Simulation summary

At the DD-RSH-CAM level, a K interstitial (K_i) in α-AlF3 (remark: a lower state may be missing; a further charge may be stable; this method missed its lab check) shows a maximum stable charge state of 1 e and a lowest thermodynamically stable charge state of 0.00 e.
According to LC-ωPBE-D3(BJ)/SMD//B3LYP-D4, Si-O scission by HF(aq) + H3O⁺(aq) in Si(OH)3-OGa(OH)2(H2O) (Ga silicate cluster) (3 more waters included explicitly, 1 mol dm⁻³ etchant with its components already associated, proceeds associatively) (remark: this method missed its lab check; includes the metal's uptake of water; the metal may hold too few waters; forms with a further bridge, which can be much lower, were left out) has a Gibbs energy ΔG at 25 °C of the third intermediate (an adduct) referenced to infinitely separated reactants of -8.1 kJ/mol, a free energy of the H-transfer transition state TS4 relative to the isolated reactants at 25 °C of -3.8 kJ/mol, a G(INT4, adduct) − G(separated reactants) at 25 °C of -31.9 kJ/mol, a Gibbs energy at 25 °C of the fifth transition state, in which the silicon–oxygen bond breaks, measured from the separate reactants of 2.1 kJ/mol and a ΔG(separated reactants → product complex) at 25 °C of -28.1 kJ/mol.
At the DFT-PBEsol level, Co (No. 225) ((111)[1-10] shear loading, all other σij = 0) shows a μ_tot per 1-atom cell (shear strain γ = 14%) of 1.64 Bohr magnetons and a μ_tot per 1-atom cell (shear strain γ = 17.5%) of 1.65 Bohr magnetons.
According to HSE06 on r2SCAN+rVV10 geometries, a vacuum-separated HfO2 (001) slab containing 6 cation planes and constructed from the tetragonal structure (space group P42/nmc) (4 adsorbed H2O per face per 25 Å² surface unit cell, indices based on a 3.6 × 3.6 × 5.2 Å unit cell) (remark: not checked against measurements; it may have no barrier to the lower form; some molecules are loosely bound and turn easily; sensitive to the arrangement of H; only metastable) has an absolute vacuum-level difference between the two surfaces of 0.01 eV.
According to r2SCAN+rVV10, an isolated Re adatom on a 1T-HfS2 monolayer (remark: this method missed its lab check on metal adatoms; may depend on the cell and k-mesh) has an energy of adsorption from the free atom (negative for stable adsorption) of -3.832 eV.
At the HSE06-D3(BJ)//r2SCAN+rVV10 with a ωB97M-V cluster correction level, the etch step (*N)2SiCl2 + HCl(g) → (*N)SiCl3 + *NH (HCl breaking the Si-N back bond; once the site has reacted with 1 HCl; the site also has a dative bond to *NH2) on (0001) face of beta-Si3N4 bearing 6.0 chlorine atoms and 6.0 NH groups per square nanometer (in-plane cell area of 1.50 nm²) (remark: not checked against measurements; includes the relief of any strain from the step before; other bonds change too) shows a reaction energy from separated reactants to product of -1.23 eV.
According to LAK on r2SCAN geometries, an O atom (neighbours Zn at 1.95 Å (which has 4 O), Zn at 1.98 Å (4 O), In at 2.13 Å (5 O), In at 2.28 Å (5 O); 2.48 Å from the defect) at an O vacancy (charge 0; the missing O was bonded to 2 In and 2 Zn; nearest metals Zn at 1.7 Å, In at 1.9 Å, In at 2.3 Å, Zn at 2.3 Å and Zn at 2.9 Å) in amorphous In-Zn oxide (In:Zn = 1:5) (remark: such values missed their lab check; a learned potential made the glass; it may ionize in a larger cell) has a ¹⁷O NMR quadrupolar coupling parameter C_Q of -1.69 MHz and an electric field gradient asymmetry parameter of 0.09.
At the ωB97X-D3(BJ) level, the transition state of the gas-phase ligand exchange Ru(CH3)Cp(CO)2 + GeH4 → RuHCp(CO)2 + GeH3CH3 (reaction step 1 of 2 on the singlet potential energy surface) shows a modulus of the imaginary frequency ω‡ of 147 cm^-1, a length of the additional Ru-Ge bond between the two reactants of 2.49 angstrom, a Mayer bond index of the additional Ru–Ge bond joining the two reactants of 0.71 and a Hirshfeld fragment charge (first reactant) of -0.01 e.
According to PBEsol on r2SCAN+rVV10 geometries, a substrate-free ZrO2 film with a thickness of 4 cation layers, cut parallel to the (101) plane of the polar Pca21 crystal (polar axis [001], no adsorbates) (remark: not checked against measurements; it may have no barrier to the lower form; only metastable) has an electron potential energy in vacuum outside the positive polar surface minus that outside the negative one of -0.91 eV.
At the r2SCAN with half a core hole level, an O atom (neighbours Ga at 1.84 Å (which has 4 O), Zn at 1.87 Å (4 O), Zn at 1.99 Å (4 O); 2.63 Å from the defect) at an O vacancy (charge +2; the missing O was bonded to 1 Ga and 2 Zn; nearest metals Zn at 2.1 Å, Ga at 2.5 Å, Zn at 2.5 Å, Ga at 2.6 Å and Ga at 3.7 Å) in amorphous Ga-Zn oxide (Ga:Zn = 1:2) (1 eV broadening, energy scale calibrated to ZnO's measured peak) (remark: such values missed their lab check; a learned potential made the glass) shows an E_onset (O K-edge, σ = 0.25 Mb) of 532.22 eV, a centre of gravity of the oxygen K-edge X-ray absorption spectrum over 528–548 eV of 538.95 eV, a position of the 1st of 3 absorption peaks at the O K edge of 536.4 eV, a position of the 2nd of 3 oxygen K-edge absorption peaks of 544.0 eV and an O K-edge absorption peak energy (3rd of 3 peaks) of 547.5 eV.
According to DFT-r2SCAN, an N dangling bond (two Si back-bonds) carrying added H in the interface region of Si3N4 on polar Al0.25Ga0.75N (4.6 Å deep in a-Si3N4 on N-face Al0.25Ga0.75N (000-1), interface 2) (remark: one site in one model; a lower structure may be missing; not checked against measurements) has an E_bind of H (isolated-atom reference, positive = stable against loss of the atom), same charge 0 with and without the atom of 4.65 eV, a H binding energy Eb (free-atom reference, EF at the Al0.25Ga0.75N VBM, positive = bound) of 4.65 eV, a H binding energy relative to the gas-phase atom (positive when bound, EF midway between the VBM and CBM of Al0.25Ga0.75N) of 4.27 eV and a binding energy relative to an isolated H atom with the Fermi level at the conduction band minimum of Al0.25Ga0.75N (positive = bound) of 2.82 eV.
According to HSE06-D3(BJ)//r2SCAN+rVV10, the etch step (*CH2)2(*O)SiF + HF(g) + H2O(g) → (*CH2)2SiF2 + *OH + H2O(g) (HF breaking the Si-O back bond, with H2O as the proton's relay; CH2 in place of two of the site's O neighbours) on α-cristobalite SiO2(101) surface with 4.9 single silanols/nm² (in-plane cell area of 1.63 nm²) (remark: the saddle covers only a later part of the step) has a calculated transition-state bandgap of the thin slab with surface states of 6.13 eV.
At the r2SCAN+rVV10 level, the etch step F2(g) → F (on a further Si) + F (on the site's own Sn and its neighbour Si), with the surface's Sn-Si parted (the first reaction of F2 near the Sn-Si back bond of (*Si)2(*SiF)SnF; Sn in place of the reacting Si atom) on Si(100)-(2×1), with one F on each dimer atom (1.18 nm² cell) (remark: its k-points omit Γ, so the gap may be too wide) shows a slab HOMO energy vs. vacuum before the reaction step of -6.86 eV and a vacuum-referenced lowest unoccupied eigenvalue of the slab prior to the step of -5.47 eV.
At the DD-PBE0 on HSE06 geometries level, the F-Ca pair (F_O–Ca_Ga) in beta-Ga2O3 (No. 12) (charge +1, spin 1/2, on the O site with 3 Ga at a mean 1.91 Å and the Ga site with 6 O at a mean 2.00 Å, about C1 symmetry, nucleus: Ga with 6 O at 1.93 to 2.07 Å, 2.07 Å from the atom with the most spin) (remark: the isotropic part lacks core polarization) shows an isotropic hyperfine parameter a(⁶⁹Ga) of -42.8 MHz and a b(⁶⁹Ga) (axial hf term, A∥ = a + 2b) of -0.53 MHz.
At the optB88-vdW//rev-vdW-DF2 level, the reaction SiF3CH3* → SiF2CH3* + F* on Pt(111) (remark: the same calculation in rev-vdW-DF2 missed its lab check) shows a transition-state energy relative to the adsorbed reactant of 1.26 eV and a TS energy vs. gas-phase reactant of 0.85 eV.
At the DFT-HSE06 level, the Zn-Mn pair (Zn_Ga–Mn_Ga) in wurtzite GaN (No. 186) (charge -1, spin 2, about Cs symmetry, nucleus: Zn with 4 N at 2.02 to 2.09 Å, part of the defect, 3.11 Å from the atom with the most spin) (remark: the isotropic part lacks core polarization) shows an isotropic hyperfine coupling constant of ⁶⁷Zn of 2.48 MHz and an axial component (A∥ − A_iso)/2 of the ⁶⁷Zn hyperfine tensor of -0.13 MHz.